[PET-OMAD-S (machine-learned potential)] GaAlAsSb (space group P3m1): ΔE_f = -0.2 eV atom⁻¹
[r2SCAN meta-GGA] aluminum arsenide (space group Fm-3m), in the unit cell of SnAs: near-Fermi-level density of states (DOS, window half-width ≈ 0.2 eV) = 0.570 states/eV per atom, mean Fermi velocity ⟨v_F⟩ = 6.547 10⁵ m/s
[PBE+D3] Au3AgIn (space group P3m1), -1% isotropic strain within the (0001) plane: near-Fermi-level density of states (DOS, window half-width ≈ 0.2 eV) = 0.330 states/eV per atom, energy difference ΔE with respect to the unstrained lattice = 1.711 meV per atom, average in-plane normal stress (+ tensile, − compressive) = -1.191 GPa
[DFT-LDA] Co3Pt2Ni3 (space group P-4m2), +0.8% isotropic strain within the (001) plane: net magnetization = 0.9 μB/atom
[DFT (PBEsol)] VTa2NbS8 (space group Pmmm), -2% biaxial strain in the (001) plane: longest S bond length in the first coordination shell = 2.460 Å, strain along the (001) plane normal = 0.561 %
[DFT-LDA] ZrNbCN (space group P4mm), under uniaxial strain of +3% in the [001] direction: near-Fermi-level density of states (DOS, window half-width ≈ 0.4 eV) = 0.389 states/eV per atom
[CHGNet 0.3.0 (machine-learned potential)] goethite (HFeO2) (space group Pnma), +0.75% biaxial strain in the (001) plane (remark: not the ground state): energy difference ΔE with respect to the unstrained lattice = 0.622 meV per atom, average in-plane normal stress (+ tensile, − compressive) = 1.377 GPa
[DFT (PBE)] ordered Al0.5In0.5N (space group P-4m2): m_h* (harmonic average over directions) = 0.329 m₀